First-principles data

With GGA-PBEsol, we obtain for Ge4Sn4Se3STe4 (Pm) a formation energy per atom of -0.3 eV atom⁻¹.

Calculations on a Cd dopant on an Al site (site 3 of 3) in Sc2InAl3N6 (Pmm2) (1/12 substitution) with GGA-PBEsol yield a substitution energy of 5.5 eV.

Calculations on Hf6ReW2Pt3 (Cmmm) with r2SCAN meta-GGA yield a compression modulus of 196 GPa.

Calculations on a neutral native Si interstitial in LaZnSi (P63/mmc) (36 atoms per supercell) with vdW-DF-cx yield a near-Fermi-level density of states (DOS, window half-width ≈ 0.4 eV) of 0.499 states/eV per atom.

Calculations on La4Ni3Pt3Mn2Si8 (C2) with HSE06 hybrid DFT yield a calculated electronic band gap of 0.0 eV.

Calculations on TaNbMoP3 (P3m1) with HSE06 hybrid DFT yield a near-Fermi-level density of states (DOS, window half-width ≈ 0.4 eV) of 0.290 states/eV per atom.

Calculations on a neutral Ir interstitial in Mg4La2IrCu (Amm2) (24-atom cell, from the pure elements) with SevenNet-l3i5 (machine-learned potential) yield a defect formation enthalpy ΔHf of -0.4 eV.

Calculations on a Mg dopant on a Cu site in Cu3SbS4 (P-43m) (1/12 substitution) with vdW-DF2 yield a near-Fermi-level density of states (DOS, window half-width ≈ 0.4 eV) of 0.295 states/eV per atom.

Calculations on a neutral Mg-on-Zn antisite defect in MgZn2Te3 (I-4m2) (30-atom cell, μi = μi(pure element)) with GGA-PBEsol yield a defect formation enthalpy ΔHf of -0.8 eV.

With DFT-LDA, we obtain for the (110) IrGe2 surface (Fm-3m) (4.2 Å slab) a work function of 4.6 eV.

Measurements on undoped GaN (hexagonal, P63mc) find a band gap of 3.4 eV. With TM, we obtain for a vanadium dopant on a Ga site in rocksalt GaN (Fm-3m) (1/16 substitution) a calculated widest gap in the density of states around EF of 0.878 eV and a calculated occupied-unoccupied gap of 0.000 eV.

With r2SCAN meta-GGA, we obtain for Mn substituting for Fe in Ta3FeS6 (P6322) (1 in 4) (remark: doubtful) a substitution energy of -2.0 eV.

Calculations on CaPd12Sn3 (P4/mmm) with GGA-PBEsol yield a compression modulus of 158 GPa.

With r2SCAN meta-GGA, we obtain for a W dopant on a Cu site in TiCu2Al (Fm-3m) (1/16 substitution) a lattice constant a of 6.009 Å, an average nearest-neighbor distance at the 8-coordinate dopant site of 2.636 Å and a lattice volume change on a per-atom basis of 1.458 %.

Calculations on a 2D sheet of TaSn3S8 (C2/m) (1L nanosheet) with DFT-LDA yield a near-Fermi-level density of states (DOS, window half-width ≈ 0.2 eV) of 0.147 states/eV per atom.

Calculations on Cs2K2OsO4 (C2/m) with GGA-PBEsol yield a maximum site-projected spin moment of 0.894 μB.